Ba₂CaRuSe₆ (space group I4/m)
functional: r²SCAN
density ρ: 5.340 g/cm³
average nearest-neighbor distance: 2.737 angstrom
lattice parameter along the a axis: 6.768 angstrom
c: 12.08 angstrom
average first-shell bond length around the Se site: 2.587 angstrom

HfFeH (space group Pmma)
functional: GGA-PBEsol
density ρ: 12.05 g/cm³
average nearest-neighbor distance: 1.898 angstrom
lattice parameter along the a axis: 4.475 angstrom
unit-cell edge length b: 3.159 angstrom
c: 4.588 angstrom
mean distance between the hafnium site and the 4 closest atoms: 2.269 angstrom

Sn₂Pb₆Se₆TeS (space group Imm2)
functional: r²SCAN
density ρ: 7.446 g/cm³
average nearest-neighbor distance: 2.972 angstrom
lattice parameter along the a axis: 8.720 angstrom
unit-cell edge length b: 8.723 angstrom
c: 12.40 angstrom
mean distance between the lead site and the 6 closest atoms: 3.101 angstrom

TaVNi₈ (space group Pmmm)
functional: r²SCAN
density ρ: 10.21 g/cm³
average nearest-neighbor distance: 2.459 angstrom
lattice parameter along the a axis: 2.568 angstrom
unit-cell edge length b: 3.503 angstrom
c: 12.68 angstrom
mean distance between the tantalum site and the 12 closest atoms: 2.605 angstrom